Crystal; System; Theory; Br-Mg bond length (6 nearest Mg atoms) [Å]; Force constant k of the Br–Mg stretch (6 nearest Mg atoms) [eV/Å²]
periclase (MgO); Br-on-O substitution (Br_O), q = +1; HSE06; 2.33; 8.6